compound  space group  case  functional  remark  total magnetic moment per cell [Bohr magnetons]  maximum site-projected spin moment [Bohr magnetons]
trigonal Al5As2InSb4  P3m1  Al-site Si (Si_Al) (site 3 of 5), 1-in-20 replacement  LDA  doubtful: the moment doesn't fit the electron count, so bands are partly filled on this k-mesh  0.567  0.077